* Al1 N3 Sr3 (P63/m): DFT-r2SCAN mean Bader effective charge Q_B of Sr 1.43 e, mean Bader effective charge Q_B of Al 2.23 e, mean Bader effective charge Q_B of N -2.18 e
* Ga1 Hf2 Pd9 (P4/mmm): DFT-r2SCAN mean Bader effective charge Q_B of Hf 1.85 e, mean Bader effective charge Q_B of Pd -0.48 e, mean Bader effective charge Q_B of Ga 0.65 e
* Mn1 Nb2 Si3 (P63/mmc): DFT-r2SCAN mean Bader effective charge Q_B of Nb 0.87 e, mean Bader effective charge Q_B of Mn -0.26 e, mean Bader effective charge Q_B of Si -0.49 e
* sodium hexahydroxyplatinate (P-3): r2SCAN+rVV10 mean Bader effective charge Q_B of Na 0.89 e, mean Bader effective charge Q_B of Pt 1.63 e, mean Bader effective charge Q_B of O -1.16 e, mean Bader effective charge Q_B of H 0.59 e